Si2H6(ads) on clean Cu(100), not dissociated, surface concentration 0.99E14 cm-2 / rev-vdW-DF2 (remark: at best metastable, as a reacted form is lower in r2SCAN+rVV10) / shortest bond from adsorbate Si to surface Cu: 2.36 Å